DFT results

bismuth at the Σ7 (321)[-111] symmetric tilt grain boundary in fcc gold, areal solute density 1/0.95 nm⁻²; RPBE (remark: the same calculation in r2SCAN missed its lab check); segregation energy from a substitutional site in bulk Au (negative if bound) (most stable site) -0.49 eV